{"formula": "ordered In0.75Al0.25P0.5As0.5", "sg": "P3m1", "case": "uniaxial ε_[1-100] = -4.5%, ε⊥ = 0", "xc": "DFT-PBEsol", "remark": "without LO-TO splitting", "maximum zone-center phonon frequency (no LO-TO splitting) [1/cm]": 394}